Simulation summary

crystal & symmetry & system & method & remark & result \\
\hline
normal Ge–Ge bond carrying an added H atom close to the Ge(001)/GeO$_2$ interface & - & depth in Ge = 1.1 Å, relative to interface 1 & HSE06 & one site in one model; the passivant doesn't stay bonded at the defect & total spin moment in charge state +1 0.00 μB; shortest bond distance from the H atom, to a neighbouring O, charge state +1 1.006 Å; intrinsic atomic orbital (IAO) partial charge of H in charge state +1 0.40 e \\
cubic SrTiO$_3$ (Pm-3m) doped with Y on 6.25% of the Sr sites (1.0×10²¹ cm⁻³) & - & neutral dopants arranged periodically, fixed undoped r2SCAN cell, without spin-orbit interaction & LAK on r2SCAN geometries & not checked against measurements; forms that distort the whole host were lower & band velocity at the Fermi surface normalized to the undoped band's (corrected for the dopant array's band folding) 0.98; spectral weight of the unfolded band at the Fermi surface 99 %; Y band character at E$_F$ 0.3 %; band weight on replaced host atom (undoped, at FS) 0.1 % \\
Bi diffusion along the Σ5 (210)[001] symmetric tilt grain boundary in fcc Cu & - & - & r2SCAN & this method missed its lab check & energy of Bi in the substitutional position above its ground-state configuration there 0.48 eV; relative energy of the substitutional Bi–vacancy pair on Cu sites, referenced to the most stable Bi state there 0.00 eV; energy penalty for Bi as an interstitial or interstitialcy relative to its most stable state there 0.66 eV \\
HBr adsorption on the bare tetragonal-phase SrTiO$_3$(001) slab, TiO$_2$ termination & - & associative (non-dissociative) adsorption at 0.83 nm⁻² & r2SCAN+rVV10 & not checked against measurements; the real surface's reconstruction is left out; at best metastable, as a reacted form is lower in r2SCAN+rVV10 & E$_{ad}$ (negative values indicate attraction to the surface) -0.38 eV \\
In-Ga-Zn oxide (amorphous, 1:1:4 metal atomic ratio) & - & Zn atom (bonded to 4 O; 2.75 Å from the defect) at interstitial H (charge -1; as a hydroxyl; nearest metals Zn at 2.5 Å, Zn at 2.5 Å, Zn at 2.5 Å, Zn at 2.8 Å and Ga at 3.2 Å) & HSE06 on r2SCAN geometries & such values missed their lab check; a learned potential made the glass; it may ionize in a larger cell; metals trap two of the electrons, and in HSE06 such forms are almost never as stable as charge +1 & nuclear quadrupole coupling constant C_Q of ⁶⁷Zn -18.8 MHz \\
hexagonal gallium nitride & - & S replacing N paired with a Ga vacancy, charge -1, spin 1/2, about C1 symmetry, nucleus: Ga with 4 N at 1.92 to 1.95 Å, 1.94 Å from the atom with the most spin & DD-PBE0 on HSE06 geometries & the isotropic part lacks core polarization & Fermi contact term for ⁶⁹Ga -92.9 MHz; anisotropic part (A∥ − a$_{iso}$)/2 of the ⁶⁹Ga hyperfine interaction 3.36 MHz \\
thermal atomic layer deposition of iridium on the Ir(100) surface from Ir(EtCp)(chd) followed by HCOOH & - & doses: 10 Pa for 2 s then 100 Pa for 10 s, with 5 s purges, chd: 1,3-cyclohexadiene & a mean-field microkinetic model on optB88-vdW//rev-vdW-DF2 (worse than guessing on published processes) & this model missed its lab check; the model has no sink for the precursor's carbon, so any that stays limits growth; self-limited growth, with solid C favoured & net Ir gain per ALD cycle at a substrate temperature of 300 °C 0.45 atoms/nm²; net Ir gain per ALD cycle at a substrate temperature of 400 °C 1.4 atoms/nm² \\
ditungsten carbide & P$\bar{3}$1m & Sc replacing W & r2SCAN & not checked against measurements & Sc impurity formation energy, referenced to bulk Sc and bulk W -1.69 eV \\
RuTi & Pm-3m & Rh on Ru's site & r2SCAN & not checked against measurements & Rh impurity formation energy, referenced to bulk Rh and bulk Ru -0.02 eV \\
Al$_2$O$_3$ on InGaZnO$_4$ (both amorphous) & - & O vacancy (charge +2; 4.3 Å into the amorphous Al2O3 from the interface; nearest its centre are Al at 2.0 Å, O at 2.0 Å and Al at 2.1 Å) in a stack & PBEsol on HSE06 geometries & atoms' shifts narrowly missed their lab check; one small model of the interface; includes a wider rearrangement of the stack & defect-induced O 1s core-level binding energy shift (initial-state approximation, single atom at 3.2 Å from the defect centre, higher-valued of 2 groups there) 0.69 eV; defect-induced chemical shift of the aluminum 2p binding energy (initial state, one atom, lower-valued of 2 environments at 3.3 Å from the defect centre) 0.65 eV; defect-induced Al 2p core-level binding energy shift (initial-state approximation, single atom at 3.3 Å from the defect centre, higher-valued of 2 groups there) 0.81 eV; defect-induced O 1s core-level binding-energy shift without final-state effects, for an individual atom 3.4 Å from the defect centre 0.83 eV \\
α-cristobalite SiO$_2$(101) surface with 4.9 single silanol groups per nm² & - & band of the bend of CH bonded to two C and Hf (the 5th highest in wavenumber of 5 such; 3 modes per cell) at the reacting site before the step O-Hf(C5H5)(OH)2* + H2O → O-Hf(OH)3* + CpH (earlier: HfCp(NMe2)3 binds at O-H and loses NMe2 as HNMe2, then H2O replaces the grafted group's NMe2 with OH, releasing HNMe2 (twice)), 1.6 nm² surface cell & r2SCAN+rVV10 & such values missed their lab check in r2SCAN+rVV10 & intensity-weighted band centre (harmonic) 819 cm-1; vibrational wavenumber in the harmonic approximation with hydrogen exchanged for deuterium 635 cm-1 \\
bixbyite indium(III) oxide & - & Cr replacing In, indium site of point symmetry C2, charge-neutral, total spin moment 3 μ$_B$ per defect, defect density 1e20 cm⁻³ & HSE06 (partly with r2SCAN force constants) + T-matrix and Boltzmann transport & the same calculation in r2SCAN missed its lab check; leaves out scattering by the defect's spin or reorientation & lattice contribution to thermal conductivity at 300 K including boundary scattering with L$_b$ = 20 nm 3.65 W/m-K; lattice contribution to thermal conductivity at 300 K including boundary scattering with L$_b$ = 100 nm 5.99 W/m-K; lattice contribution to thermal conductivity at 300 K including boundary scattering with L$_b$ = 1000 nm 9.93 W/m-K \\
amorphous Ga-Zn oxide (Ga:Zn = 5:1) & - & Ga atom (neighbours O at 1.92, 1.98, 2.00, 2.01 and 2.06 Å; H at 1.64 Å; nearest metal Ga at 2.74 Å; 1.64 Å from the defect) at interstitial H (charge -1; as H on metal; nearest metals Ga at 1.6 Å, Ga at 1.7 Å, Ga at 2.8 Å, Ga at 3.0 Å and Ga at 3.1 Å) & HSE06 on r2SCAN geometries & such values missed their lab check; a learned potential made the glass; usually not the lowest form at this charge & ⁷¹Ga quadrupole coupling constant (C_Q) -16.2 MHz; asymmetry parameter η of the electric field gradient tensor 0.48 \\
gallium zinc oxide (amorphous, 2 Ga per 1 Zn) & - & Ga atom (bonded to 4 O; 3.17 Å from the defect) at an O vacancy (charge 0; the missing O was bonded to 2 Ga and 1 Zn; nearest metals Zn at 1.3 Å, Ga at 1.6 Å, Ga at 2.8 Å, Ga at 3.2 Å and Ga at 3.5 Å) & r2SCAN & such values missed their lab check; a learned potential made the glass; includes a lasting rearrangement of the glass & ⁷¹Ga quadrupole coupling constant (C_Q) 19.8 MHz; asymmetry parameter η of the electric field gradient tensor 0.82 \\
free sheet of graphene & - & one impact of a neutral 25 eV Cl atom, target at 0 K, bombarded at normal incidence, line of incidence 1.10 and 1.11 Å from two C atoms in the top surface plane, depth zero at the highest host atom, negative on the vacuum side & r2SCAN molecular dynamics & one trajectory, not a mean & rise in potential energy 52.9 fs into the simulation 14.04 eV; rise in potential energy 73 fs into the simulation 9.70 eV; rise in potential energy 90 fs into the simulation 10.61 eV; rise in potential energy 131.9 fs into the simulation 9.63 eV \\
gaseous NHF2 & - & name: difluoroamine & binary-encounter-Bethe (BEB) theory on G0W0 levels//ωB97X-D3(BJ) & not checked against measurements & position of the maximum in the electron ionisation cross-section 112 eV \\